Hg$_{2}$ZnS$_{2}$Se(11$\bar{2}$0) surface (P3m1), film 4.2 angstroms in thickness by PBE => computed energy band gap 1.55 eV
rocksalt sodium iodide, $\mathrm{Te_{I}}$ center, 6.25% Te substitution by PBEsol => cell parameter a 6.393 Å, average distance from the dopant site to its 6 nearest neighbors 3.197 Å, atomic volume change ΔΩ/Ω$_{0}$ 0.041 %
ordered SnAs$_{0.75}$P$_{0.25}$ (Pm$\bar{3}$m) by PET-OMAD-S (machine-learned potential) => formation enthalpy -0.09 eV atom⁻¹
rocksalt zirconium nitride(001) surface, film 11.4 angstroms in thickness by PBE => average DOS within approximately ±0.2 eV of the Fermi level 0.346 states/eV per atom
Bi$_{2}$NbVO$_{8}$(100) surface (I$\bar{4}$m2), film 11.1 angstroms in thickness by LDA => computed energy band gap 2.52 eV
BiVSe4 (P-6m2) by PBE => average DOS within approximately ±0.4 eV of the Fermi level 0.620 states/eV per atom, spin polarisation near the Fermi level -5.23 %, maximum spin magnetic moment on a single atom 1.046 μB
LaScTe(100) surface (P4/nmm), film 4.4 angstroms in thickness by MACE-MPA-0 (machine-learned potential) => E$_{surf}$ 0.80 J/m²
KCdSb (P4/nmm), $\mathrm{Te_{Sb}}$ center, site fraction 1/8 by PET-OMat-S (machine-learned potential) => substitutional energy -0.69 eV